Computed values

formula, space group, case, theory, remark, result
rutile tin(IV) oxide, P4₂/mnm, "Cd substitutional on Sn, charge -1, spin 1/2, about C2h symmetry, nucleus: Sn with 6 O at 2.06 to 2.07 Å, 4.21 Å from the atom with the most spin, mean of 4 alike", r²SCAN on HSE06 geometries, -, Voronoi spin population of the atom 0.000 electrons
fluorinated m-HfO₂(1̄11) with 18.3 F/nm², -, "reaction Hf(HCOO)4* → Hf vacancy + Hf(HCOO)4(g) at a top Hf atom (originally bonded to 6 F; already out on the surface, 6.3 Å from its lattice site), in a rebuilt form of the surface, 1.31 nm² cell", r²SCAN+rVV10, "not checked against measurements; the last uptake includes an O atom's return to its site; the surface has many rebuilt forms, and lower ones may exist; the surface is metastable, as it has a lower form", energy cost of releasing the etch product from the surface into the gas phase 4.25 eV
amorphous InZnO_x (In/Zn = 5/1), -, "O atom (bonded to 4 In at 2.12 to 2.25 Å), defect-free, quenched sample 5", r2SCAN, such values missed their lab check; a learned potential made the glass, ¹⁷O quadrupole coupling C_Q (eQV_zz/h) 2.29 MHz; asymmetry parameter η of the electric field gradient tensor 0.47
diamond cubic elemental silicon, Fd3̄m, "substitutional In atom adjacent to an interstitial Cr atom, charge +1, spin 2, about Cs symmetry, nucleus: Cr with 9 Si at 2.52 to 2.85 Å and 1 In at 2.61 Å, part of the defect and with the most spin", PBEsol on HSE06 geometries, "transition-metal guests' couplings missed their lab check; the orbital term is left out, and may be large", isotropic component of the chromium-53 hyperfine tensor 14.0 MHz; b(⁵³Cr) (hyperfine convention A∥ = a_iso + 2b) -2.15 MHz
F on N's site with added H near the interface of SiO2 on the polar faces of GaN, -, "3.2 Å into the GaN from interface 1, the Ga face, (0001), of GaN against SiO2", r2SCAN, one site in one model; not checked against measurements, "passivation reaction energy relative to H₂ molecules, with the Fermi level at GaN midgap (negative if exothermic) 0.48 eV"
lanthanum interstitial in amorphous CaMgSi₂O₆, -, "charge +2, Fermi level at mid-gap, mean over cells' lowest sites", DD-PBE0 on r²SCAN geometries, not checked against measurements; a learned potential made the glass; charge or spin leaves the guest in some cells; an electronic state is unsure, dissolution energy with respect to a free La atom -7.37 eV
pristine InP(110) surface, -, "reaction TiCl4 → TiCl3* + Cl* (dissociative adsorption), 1.47 nm² cell", r²SCAN+rVV10, -, length of the newly formed Ti-P bond in the product 2.34 angstrom; length of the newly formed Cl-In bond in the product 2.38 angstrom
"initially bare Ge(100), with buckled dimers (p(2×2)), then modified (added F: 4.7 per nm²)", -, "recoil ejection of GeF from the surface, kick along the outward normal to the group GeF as a whole, which has 3 Ge-Ge bonds to the surface and whose Ge lies 1.64 Å below the highest atom, 1.28 nm² cell at 0 K", PBEsol on r²SCAN geometries, the same calculation in r2SCAN missed its lab check on differences between elements' cohesive energies, frozen-fragment dissociation energy for loss of neutral GeF 4.64 eV
amorphous GaZnO_x (Ga/Zn = 5/1), -, "O atom (bonded to 2 Ga and 1 Zn; 3.58 Å from the defect) at an O vacancy (charge 0; the missing O was bonded to 3 Ga; nearest metals Ga at 1.5 Å, Ga at 1.7 Å, Ga at 2.4 Å, Ga at 3.1 Å and Ga at 3.4 Å)", LAK on r²SCAN geometries, such values missed their lab check; a learned potential made the glass, ¹⁷O quadrupole coupling C_Q (eQV_zz/h) 4.89 MHz
6-cation-layer (0001) free-standing slab of La₂O₃ in the hexagonal P-3m1 phase, -, "indexed on a 3.9 × 3.9 × 6.1 Å cell, 2×2 cell, bare, doped with 1 Y for La per 53 Å² cell, dopants in the second cation layer", r²SCAN+rVV10, not checked against measurements, average ECN of Y 6.7; mean yttrium bond length ⟨d⟩ 2.361 angstrom; average net Bader charge per Y atom 2.21 e; avg. bond-vector change (far from dopants) 0.01 angstrom
monoclinic zirconium(IV) oxide, P2₁/c, "Os substitutional on Zr, charge +2, spin 1, about C1 symmetry, nucleus: Os with 7 O at 1.88 to 2.10 Å, part of the defect and with the most spin", DD-PBE0 on HSE06 geometries, -, Voronoi spin population of the atom 1.329 electrons
β-Si3N4(0001) with 6.0 NH2 and 6.0 NH per nm², -, "reaction Hf-N-H* + TiCl4 → Hf-N-TiCl3* + HCl (next cycle's ligand exchange; following N-H* + HfCl4 → N-HfCl3* + HCl and then N-HfCl3* + NH3 → N-HfCl2(NH2)* + HCl and then N-HfCl2(NH2)* + NH3 → N-HfCl(NH2)2* + HCl and then N-HfCl(NH2)2* + NH3 → N-Hf(NH2)3* + HCl; the grafted Hf is bonded to one N and two NH2 of the surface), 1.50 nm² cell", r²SCAN+rVV10, not checked against measurements, "binding energy before reaction (negative if bound) -2.18 eV; reaction energy ΔE, separated reactants → separated products -0.90 eV; E_rxn at the most stable site found (separated products vs. separated reactants) -1.00 eV; energy of the adsorbed products relative to the separated reactants, before desorption -2.06 eV; desorption energy of the gaseous product 1.16 eV"